RbMgBr3 (10-10) (P63/mmc, hexagonal) / r²SCAN+rVV10 / γ_surf 0.2 J m-2
SiPN3 (P21, monoclinic) / the RPA on the volume (on r²SCAN's orbitals) / equilibrium volume V_0 within the random phase approximation (RPA) 11.17 A^3/atom
ScSbS4 (P-1, triclinic) / r²SCAN+rVV10 / bulk modulus B 23 GPa
NaPbF3 (R3c) / hybrid DFT (HSE06) / theoretical min. direct gap 5.78 eV